Computed values

Formula  Case  Functional  Remark  Si 2p3/2 core ionization energy (relative to the vacuum level of the surface with no adsorbate, calibrated using one experimental peak) [eV]  Si 2p3/2 binding energy shift relative to the substrate peak [eV]
(111)-oriented silicon with its outermost atoms capped 1:1 by CH3  surface Si atom (bonded to 3 Si, and to C of the adsorbate; 1.9 Å below the adsorbate-free surface's top heavy atom) beside reacted CF2 (turned into C2H3F2 (with CH3 from the slab, on Si)), areal coverage of 0.87 per square nanometer  PBEsol ΔSCF on r2SCAN+rVV10 geometries  other products may be lower  103.55  0.35